According to mBEEF, Cs₂CdSbH [P2₁/m, No. 11] has a heat of formation of -0.42 eV/atom.
According to PET-OMat-S (machine-learned potential), FeOsAl4 [Pmc21] has a heat of formation of -0.37 eV/atom.